First-principles data

ligand detachment from adsorbed Ir(cyclo[C(CHCH3)CHCHCHCH])(cod) to form Ir(cod)* and cyclo[C(CHCH3)CHCHCHCH]* on Ir(211), cod: 1,5-cyclooctadiene by harmonic transition-state theory on optB88-vdW//rev-vdW-DF2 (remark: the same calculation in rev-vdW-DF2 missed its lab check on barriers) → log10 of the reverse rate constant in s⁻¹ at 300 °C, per site at unit coverages -2.5
elementary step SiH2Cl2* → SiHCl2* + H* on the Co/Si-terminated CoSi(100) surface precovered by 1.3 iPr-amd nm⁻², 1.56 nm² cell, iPr-amd: N,N'-diisopropylacetamidinate by harmonic transition-state theory on rev-vdW-DF2 (remark: this method missed its lab check on clean surfaces' barriers) → log10 of the reverse rate constant in s⁻¹ at 300 °C, per site at unit coverages 9.0, log10(reaction probability per collision from the gas) at 300 °C, site blocking by the layer ignored 0.0